DFT results

HSE06 (relaxed in HSE06) predicts that the F_O defect in amorphous InGaZnO4 (at an O site originally bonded to In at 2.06 Å, Zn at 2.16 Å, In at 2.21 Å, In at 2.24 Å) (remark: a learned potential made the glass; not checked against measurements; one site in one model; includes a lasting rearrangement of the glass) has a (1+/1-) CTL below the CBM of -1.31 eV.